Computed values

InBiFr2I6 (space group Fm-3m, cubic) was studied in r2SCAN+rVV10, where its Bi–I nearest-neighbor distance equals 3.07 Å, its In–I nearest-neighbor distance equals 3.15 Å and its Fr–I nearest-neighbor distance equals 4.39 Å.
AlBa2SbSe5 (space group Cmc21, orthorhombic) was studied in r2SCAN+rVV10, where its Al–Se nearest-neighbor distance equals 2.35 Å, its Sb–Se nearest-neighbor distance equals 2.62 Å and its Ba–Se nearest-neighbor distance equals 3.23 Å.
La2GeS (space group I41/amd) was studied in r2SCAN+rVV10, where its La–Ge nearest-neighbor distance equals 3.03 Å and its La–S nearest-neighbor distance equals 3.03 Å.
PtCo5 (space group Amm2, orthorhombic) was studied in r2SCAN meta-GGA, where its shortest Co–Co distance equals 2.42 Å and its Co–Pt nearest-neighbor distance equals 2.55 Å.